Computed values

14H-CSi, +1.6% uniaxial strain along [1-100]
functional: r²SCAN
average lateral strain: -0.205 %

CuPt-ordered AsIn2P, -0.5% uniaxial strain along [0001]
functional: GGA-PBEsol
average lateral strain: 0.113 %

As5In6Sb [#156], -2% uniaxial strain along [0001]
functional: r²SCAN
average lateral strain: 0.475 %

beta-Sn3N4 [P63/m], -0.75% uniaxial strain along [11-20]
functional: GGA-PBE
average lateral strain: 0.275 %

WMo3N4 [P-3m1], -1% uniaxial strain along [1-100]
functional: LDA
average lateral strain: 0.262 %

CGeTi2 MAX phase, -2.25% uniaxial strain along [0001]
functional: GGA-PBEsol
average lateral strain: 0.624 %

Ta2Zr [#139], -3% uniaxial strain along [001]
functional: GGA-PBEsol
average lateral strain: 1.076 %

HgMgS2 [#156], -2% uniaxial strain along [0001]
functional: GGA-PBE
average lateral strain: 0.600 %